Calculations on MgNiTi2O6 (R3) with r²SCAN+U yield an energy above the hull (EAH) of 0.0 meV atom⁻¹ and a density of 4.48 g/cm³.

Calculations on Cu3TaTe2Se2 (Cmm2) with r²SCAN+rVV10 yield a √⟨u²⟩ per Cartesian component for Cu at 0 K of 0.049 Å, a √⟨u²⟩ per Cartesian component for Ta at 0 K of 0.030 Å, a √⟨u²⟩ per Cartesian component for Te at 0 K of 0.038 Å and a √⟨u²⟩ per Cartesian component for Se at 0 K of 0.042 Å.

With r²SCAN, we obtain for Na3MoO3N (Pmn21) an energy above the hull (EAH) of 0.0 meV atom⁻¹, an E_coh of 4.49 eV per atom and a density of 3.00 g/cm³.

Calculations on BaBiAlO4 (P21/m) (at 300 K) with r²SCAN yield a frequency at 50% cumulative lattice thermal conductivity of 34 cm^-1 and a frequency at 90% cumulative lattice thermal conductivity of 385 cm^-1.